Simulation summary

## CuAu-ordered In0.5Ga0.5Sb, -1% biaxial strain in the (001) plane
GGA-PBE results
E(ε) − E(0): 1.424 meV atom⁻¹
average of the two in-plane principal stresses (tension taken as positive): -0.660 GPa

## Co6Er4PrSn11 (Cmmm, #65)
GGA-PBE results
ΔH_f: -0.35 eV atom⁻¹

## ordered WS0.25Te1.75, 2D sheet
rVV10 results
density of electronic states g(E) within roughly 0.2 eV on either side of the Fermi level: 0.186 states/eV per atom

## CdMg2S3SeZn (Cm, #8)
GW (G0W0@PBE) results
computed minimum vertical band gap: 3.215 eV

## FeCd13 (C2/m), -1.5% uniaxial strain along [010]
GGA-PBEsol results
remark: doubtful
magnetization M: 0.13 Bohr magnetons per atom

## KPdS6I (P312)
MACE-MPA-0 (machine-learned potential) results
bulk modulus B: 18 GPa

## 14H-silicon carbide (P3m1, #156), -3.6% biaxial strain in the (0001) plane, other dimensions held
HSE06@PBE results
computed minimum vertical band gap: 3.924 eV
experiment: unstrained SiC (3C, F-43m): smallest direct gap 6.0 eV (298 K)

## cubic K3Sb
GGA-PBE results
remark: without LO-TO splitting
ω_max(Γ): 112 cm-1

## Al4As3Ga2Sb3 (Cm, #8), +0.75% biaxial strain in the (100) plane
PBE+D3(BJ) results
effective mass of electrons: 0.07 m_0

## Ta6GeSi (Pm-3)
GGA-PBEsol results
atomic volume: 16.5 A^3/atom

## Ga2NSb (R3m)
GGA-PBE results
lowest zone-centre optic mode frequency (negative when imaginary): 59.02 cm-1

## Co10MoNb (R-3, #148)
GGA-PBEsol results
atomic volume: 11.2 A^3/atom

## MnMoN2 (P-6m2, #187), at 12 GPa
r²SCAN results
density of electronic states g(E) within roughly 0.4 eV on either side of the Fermi level: 0.415 states/eV per atom
largest local spin magnetic moment μ_spin: 2.820 μB

## B1 lithium chloride
GGA-PBEsol results
crystal density: 2.169 g cm⁻³
mean NN distance: 2.532 Å
lattice parameter a: 5.063 Å
mean bond length between the Cl site and its 6 nearest neighbours: 2.532 Å
experiment: density 2.1 g/cm³ (given as relative density), a = 5.13 Å (cF8)

## ordered GaTe0.25Se0.75 (P3m1, #156), +1% uniaxial strain along [0001]
SevenNet-0+D3(BJ) (machine-learned potential) results
remark: without LO-TO splitting
ω_max(Γ): 282 cm-1

## ordered Si0.5Ge0.5 (I-4m2, #119)
GGA-PBEsol results
atomic volume: 17.3 A^3/atom

## B2 NiAl (Pm-3m), -2% uniaxial strain along [111]
DFT-LDA results
remark: without LO-TO splitting
ω_max(Γ): 351 cm-1

## AgBr3Li2 (C2/m, #12)
BLYP results
atomic volume: 23.9 A^3/atom

## ordered W0.5Mo0.5S2 (P-6m2, #187)
DFT-LDA results
bulk modulus B: 63 GPa

## BaO6PbTi2 (P4/mmm, #123)
r²SCAN results
crystal density: 7.123 g cm⁻³
mean NN distance: 2.141 Å
lattice parameter a: 3.971 Å
lattice constant c: 7.929 Å
mean bond length between the Ba site and its 12 nearest neighbours: 2.820 Å

## ordered Sn0.125Ge0.125Si0.75 (Amm2, #38), +1.6% uniaxial strain along [010]
PET-MAD-S 1.6 (machine-learned potential) results
atomic volume: 22.3 A^3/atom

## LaMg2Ni9 (R-3m, #166), -1% biaxial strain in the (0001) plane
GGA-PBEsol results
remark: doubtful
magnetization M: 0.14 Bohr magnetons per atom

## KYCoO3 (Imm2)
BLYP results
density of electronic states g(E) within roughly 0.2 eV on either side of the Fermi level: 0.448 states/eV per atom
spin polarization P close to the Fermi level: -99.54 %
largest local spin magnetic moment μ_spin: 0.884 μB

## ordered Sc0.5Al0.5N (R-3m, #166)
r²SCAN results
atomic volume: 9.8 A^3/atom

## Nb3S4Se2, 2D sheet
GGA-PBE results
density of electronic states g(E) within roughly 0.2 eV on either side of the Fermi level: 0.894 states/eV per atom
average in-plane Young's modulus Y_2D: 86.75 N/m

## Ca2InO2P (I4/mmm, #139)
GGA-PBE results
atomic volume: 18.4 A^3/atom

## NbVW2 (P2/m, #10)
r²SCAN results
density of electronic states g(E) within roughly 0.2 eV on either side of the Fermi level: 0.778 states/eV per atom

## ordered GeSe0.5Te0.5, 2D sheet
DFT-LDA results
ionisation energy: 4.55 eV

## AgAl4CoNi2 (Pmmm, #47)
SevenNet-l3i5 (machine-learned potential) results
remark: doubtful: it relaxed to a cell whose proportions differ from the given one's by over 8%
Hill-averaged shear modulus G_H: 48.19 GPa
polycrystalline Young's modulus (Hill): 131.5 GPa

## In3NPAs (P3m1), +1.5% uniaxial strain along [0001]
GGA-PBE results
atomic volume: 23.9 A^3/atom

## ordered Ba0.5Sr0.5O (P4/mmm, #123)
PBEsol+D3(BJ) results
ΔH_f: -2.74 eV atom⁻¹

## yttrium orthoferrite (Pm-3m, #221)
PET-OMat-S (machine-learned potential) results
bulk modulus B: 94 GPa